According to DFT-PBEsol, perovskite-type RbTaO3 (stress-free, space group Amm2, pseudocubic axes a ≤ b ≤ c, single domain at 0 K and fixed strain) (remark: the same calculation in r2SCAN+rVV10 missed its lab check; a very soft mode makes the permittivity uncertain along one axis; functionals disagree over twofold along one direction; functionals disagree on whether it's polar; the cell is polar, so this may be a frozen ferroelectric's response; its symmetry isn't settled; one mode may be slightly unstable; the soft mode is very sensitive to the pseudopotentials) has a static κ along the a axis of 12030, a static dielectric constant along b of 84.3 and a zero-frequency relative permittivity for E ∥ c of 79.6.

At the r2SCAN+rVV10 with PBEsol's Born charges and ε∞ level, the Ruddlesden-Popper phase Ba2HfO4 (stress-free, space group I4/mmm, the ideal Ruddlesden-Popper cell's axes a ≤ b, single domain at 0 K and fixed strain) shows a static κ along the a axis of 31.6, a static dielectric constant along b of 31.6 and a zero-frequency relative permittivity for E ∥ c of 18.1.

At the r2SCAN+rVV10 with PBEsol's Born charges and ε∞ level, the Ruddlesden-Popper phase Sr2ZrO4 (stress-free, space group P42/ncm, the ideal Ruddlesden-Popper cell's axes a ≤ b, single domain at 0 K and fixed strain) shows a static κ along the a axis of 25.2, a static dielectric constant along b of 25.2 and a zero-frequency relative permittivity for E ∥ c of 14.7.